Simulation summary

the second transition state in the aqueous cleavage of the B-O bond of B(OH)F-OSi(OH)3 (a cluster model of borosilicate glass) by HO2⁻ (keeping its O-O bond) (3 further explicit waters, etchant at 1 mol/L, associative path; at this point: B-O breaks) was studied in B3LYP-D4/C-PCM, where its distance between the central B and the leaving O equals 2.390 angstrom and its unsigned wavenumber of the imaginary mode equals 86 1/cm.
Within B3LYP-D4/C-PCM, the second transition state in the aqueous cleavage of the B-O bond of B(OH)F-OSi(OH)3 (a cluster model of borosilicate glass) by F⁻ with NH4⁺ (3 further explicit waters, etchant at 1 mol/L, its parts already together, associative path; at this point: H transfer) is found to have a distance between the central B and the leaving O of 1.521 angstrom and an unsigned wavenumber of the imaginary mode of 338 1/cm.
Within ωB97X-D3(BJ), the transition state of the gas-phase ligand exchange Sc(acac)3 + BH3 → ScH(acac)2 + BH2OC(CH3)(CHC(CH3)(O)) (singlet path, step 2 of 2; acac: acetylacetonate) is found to have a B-O internuclear distance for the bond formed in going from reactants to products of 1.50 angstrom and a MBO of the B–O bond that forms in the reaction of 1.06.